{"compound": "ZnTe", "space_group": "P6₄22", "system": "(112̄0) face, 7.1 Å film", "method": "DFT (r2SCAN)", "ionization potential [eV]": 4.94, "experiment": "ZnTe (phase not stated): ionisation energy = 5.76 eV (photothreshold)"}
{"compound": "Ti₂SnPtSe₈", "space_group": "C2/m", "system": "2D sheet, 2 layers", "method": "r2SCAN+D3(BJ)", "ionization potential [eV]": 5.77}
{"compound": "RbGaPH", "space_group": "P3m1", "system": "(11-20) surface, 3.9 Å film", "method": "MS1", "ionization potential [eV]": 3.53}
{"compound": "Al₂PAs", "space_group": "I4̄2d", "system": "(110) face, 7.9 Å film", "method": "r2SCAN+D3(BJ)-ATM", "ionization potential [eV]": 5.84}
{"compound": "Ga₄AlN₃P₂", "space_group": "C2", "system": "(100) face, 15.4 Å film", "method": "HISS", "ionization potential [eV]": 6.09}
{"compound": "AgAlO2", "space_group": "I-42d", "system": "(110) surface, 7.0 Å film", "method": "HISS", "ionization potential [eV]": 7.19}
{"compound": "TlInTiF₆", "space_group": "Cm", "system": "(010) face, 12.1 Å film", "method": "HISS", "ionization potential [eV]": 7.21}
{"compound": "CdZn₂SSe₂", "space_group": "I4̄m2", "system": "(100) face, 6.0 Å film", "method": "r2SCAN+D4", "ionization potential [eV]": 5.78}